At the HISS level, hexagonal ZrMgSe₂(101̄0) (P6₃/mmc, hexagonal) (9.6 Å film) (remark: doubtful) shows a work function of 4.0 eV.
At the r2SCAN level, tetragonal PdLaGe₂Si(100) (I4mm, tetragonal) (4.4 Å film) shows a work function of 4.2 eV.
According to EV93, tetragonal Ag₂Au₂La(100) (I4/mmm, tetragonal) (8.0 Å film) has a work function of 3.0 eV.
At the PBEsol level, the (101) surface of V5MoMn4 (P4/mmm) (5.6 Å film) shows a work function of 4.1 eV.
At the BEEF-vdW level, the (110) surface of HfTaMn2 (P4/mmm) (4.3 Å film) shows a work function of 4.3 eV.
At the HSE06 level, monoclinic IrMgP(010) (P2₁/c, monoclinic) (7.7 Å film) shows a work function of 4.3 eV.
At the HSE06 level, trigonal Co₃Mn₂Ge(101̄0) (P3̄m1, trigonal) (6.9 Å film) (remark: doubtful) shows a work function of 4.3 eV.
At the PBEsol level, tetragonal Rh₄Sc(110) (I4/m, tetragonal) (8.6 Å film) shows a work function of 4.9 eV.
According to HSE06, the (110) surface of SrCa3Ge2 (Pmc21) (4.3 Å film) (remark: doubtful: the k-mesh, or the interpolation on it, may be too coarse) has a work function of 2.6 eV.
According to HSEsol, rhombohedral Au₃Ba₂(101̄1) (R3̄m, rhombohedral) (12.2 Å film) has a work function of 2.0 eV.
At the MS-PBEl level, orthorhombic SnNb(001) (Cmcm, orthorhombic) (17.7 Å film) shows a work function of 3.7 eV.
At the HSE06 level, triclinic InAg₃La₃(001) (P1̄, triclinic) (14.6 Å film) shows a work function of 3.0 eV.
At the HSE06 level, a slab model of the (110) surface of ordered MgZr₀.₅Ti₀.₅ (about 8 Å thick) shows a work function of 3.5 eV.
According to PBEsol, tetragonal MnScSi(100) (P4/nmm, tetragonal) (5.6 Å film) has a work function of 3.8 eV.
At the r2SCAN+rVV10 level, trigonal Ru₂Mo₃Nb₄(101̄0) (P3̄m1, trigonal) (7.7 Å film) shows a work function of 4.0 eV.
According to HSE06, hexagonal AlGaSc₄N₂(112̄0) (P6̄m2, hexagonal) (8.0 Å film) has a work function of 2.8 eV.
At the WC level, tetragonal Pt₈W(001) (I4/mmm, tetragonal) (7.8 Å film) shows a work function of 5.4 eV.
According to PBEsol, rhombohedral Cu₂NiCo₂(101̄1) (R3̄m, rhombohedral) (8.5 Å film) has a work function of 4.6 eV.
According to r2SCAN, orthorhombic In₂Pd₅Ge(100) (Pbam, orthorhombic) (11.2 Å film) has a work function of 4.4 eV.
According to HSEsol+SOC, trigonal Ta₃TiC₂Sn₂(112̄0) (P3m1, trigonal) (4.8 Å film) has a work function of 4.1 eV.
According to r2SCAN+SOC, tetragonal AgRh₂Zr₂(100) (P4/mbm, tetragonal) (7.5 Å film) has a work function of 3.7 eV.
At the MS-PBEl level, tetragonal RuV₈(110) (I4/mmm, tetragonal) (6.3 Å film) shows a work function of 4.7 eV.
At the LDA level, tetragonal PtLaBN(100) (P4/nmm, tetragonal) (9.5 Å film) shows a work function of 3.5 eV.
At the r2SCAN-L level, hexagonal Al₃ZnMg₃Ge₂(101̄0) (P6̄2m, hexagonal) (17.5 Å film) shows a work function of 3.8 eV.
At the TM level, monoclinic Ag₅Pt₇(100) (P2/m, monoclinic) (17.8 Å film) shows a work function of 5.2 eV.
According to HSEsol+SOC, rhombohedral GaIrSrBa(112̄0) (R3m, rhombohedral) (4.3 Å film) has a work function of 2.5 eV.
At the N12 level, tetragonal Co₃Ir₄Ru(110) (P4/mmm, tetragonal) (3.7 Å film) (remark: doubtful) shows a work function of 4.8 eV.
According to PBEsol, orthorhombic In₂Co(010) (Fddd, orthorhombic) (4.7 Å film) has a work function of 4.3 eV.
According to r2SCAN+rVV10, a sheet of CoPS3 (C2/m) (1 layer) has a work function of 4.7 eV.
At the r2SCAN level, hexagonal Sn₈Co(101̄0) (P6̄2m, hexagonal) (20.8 Å film) shows a work function of 4.3 eV.
At the r2SCAN+SOC level, rhombohedral Pt₆Y₂P(0001) (R3̄m, rhombohedral) (5.7 Å film) shows a work function of 4.9 eV.
According to TM, tetragonal MoWNbTa(110) (P4mm, tetragonal) (4.5 Å film) has a work function of 4.6 eV.